Computed values

Ta3WSe2 [P4mm] | r²SCAN | bulk modulus 67 GPa
Ba2 Mn1 O3 [C2/c] | r²SCAN+U | calculated band gap 2.74 eV